DFT results

interstitial Ge in amorphous Si2N2O, averaged over the lowest-energy site in each cell / DD-PBE0 on r2SCAN geometries (remark: not checked against measurements; a learned potential made the glass; the guest binds to a flaw of the glass in some cells) / (0/2+) level relative to the valence band maximum 2.29 eV
ZrHfO4 [Pc], native O interstitial, total magnetic moment 1 μB for q = +1 and 0 μB for q = 0 / HISS (remark: one charge is never the lowest (negative U); this method missed its lab check) / (0/+) level relative to the valence band maximum 1.26 eV / (0/+) level's depth below the conduction band minimum 5.24 eV
Se on S's site beside a vacancy of S across the layer in free-standing monolayer 2H-MoS2 / rev-vdW-DF2 (remark: such values missed their lab check) / (−/0) level relative to the valence band maximum 1.61 eV / (−/0) level's depth below the conduction band minimum 0.12 eV / ε(0/-1) vs. vacuum -4.55 eV
hexagonal BN, B on the N site, total magnetic moment 1 μB for q = +1 and 0 μB for q = 0 / DFT (r2SCAN) (remark: this method missed its lab check) / (0/+) level relative to the valence band maximum 0.26 eV / (0/+) level's depth below the conduction band minimum 4.52 eV
AlIn3As4 [P-43m], Ir on the Al site, ordered phase of the alloy / DD-RSH-CAM (remark: spin-orbit coupling matters here, and is left out; less sure for a partly filled d or f shell) / (0/+) level relative to the valence band maximum 0.64 eV / (0/+) level's depth below the conduction band minimum 0.52 eV / (−/0) level relative to the valence band maximum 0.89 eV / (−/0) level's depth below the conduction band minimum 0.26 eV
Zn7MgSe8 [F-43m], O in an interstitial position, ordered phase of the alloy / r2SCAN with HSE06 band edges (remark: a lower state may be missing; the host's gap may be too narrow) / (2−/0) level relative to the valence band maximum 1.62 eV / (2−/0) level's depth below the conduction band minimum 0.88 eV
monoclinic ZrO2 [P2_1/c], Sr on the Zr site neighboring Nb on the Zr site, lowest-energy structure taken separately for each charge / DD-r2SCAN (remark: the pair may not be bound; not checked against measurements) / (3−/2−) level relative to the valence band maximum 5.26 eV / shift per unit pressure of the (-2/-3) defect level measured from the valence band edge, E_T − E_V 39 meV/GPa / pressure dependence of the (-2/-3) level depth below E_C, d(E_C − E_T)/dP -37 meV/GPa
baddeleyite-type HfO2, Nb on the Hf site neighboring F on the O site, lowest-energy structure taken separately for each charge / hybrid DFT (HSE06) (remark: not checked against measurements) / (0/+) level relative to the valence band maximum 4.08 eV / shift per unit pressure of the (+1/0) defect level measured from the valence band edge, E_T − E_V 19 meV/GPa / pressure dependence of the (+1/0) level depth below E_C, d(E_C − E_T)/dP -19 meV/GPa
w-AlN, H in an interstitial position neighboring Ca on the Al site, lowest-energy structure taken separately for each charge / hybrid DFT (HSE06) (remark: not checked against measurements) / (0/+) level relative to the valence band maximum 0.50 eV / shift per unit pressure of the (+1/0) defect level measured from the valence band edge, E_T − E_V -1 meV/GPa / pressure dependence of the (+1/0) level depth below E_C, d(E_C − E_T)/dP 45 meV/GPa
zinc-blende ZnSe [F-43m], Se on the Zn site, total magnetic moment 0 μB for q = +2 and 1 μB for q = +1 / DD-r2SCAN / (+/2+) level relative to the valence band maximum 0.28 eV / (+/2+) level's depth below the conduction band minimum 2.53 eV
α-Al2O3 [R-3c], Cl on O's site next to F on O's site, in its lowest form at each charge / DD-r2SCAN (remark: its two charges lie on unlike sites or axes; not checked against measurements) / (2−/0) level relative to the valence band maximum 8.95 eV / shift per unit pressure of the (0/-2) defect level measured from the valence band edge, E_T − E_V 29 meV/GPa / pressure dependence of the (0/-2) level depth below E_C, d(E_C − E_T)/dP 22 meV/GPa
alpha-quartz SiO2 [P3_221], H in an interstitial position neighboring S on the O site, spin-polarized, total moment 1 μB at charge state +2 and 0 μB at charge state +1, not the lowest-energy structure but a metastable one at charge state +1 / DD-r2SCAN (remark: the same atoms are lower as another defect; the pair isn't bound at some charges) / (+/2+) level relative to the valence band maximum 1.90 eV / (+/2+) level's depth below the conduction band minimum 8.68 eV